DFT results

ordered Ba0.5Sr0.5Al2O4 in Imm2, O_i^×, cell size N_atoms = 28 by GGA-PBEsol => calculated widest gap near the Fermi level 3.933 eV, calculated gap between filled and empty levels 3.933 eV
NbNi9Si2 in P4/mmm, Pd_Ni (site 1 of 4), substitution level 1/36 by r²SCAN => lattice constant a 3.564 Å, lattice constant c 10.46 Å, mean distance from the doped site to its 12 nearest neighbours 2.592 Å, change in volume per atom 0.987 %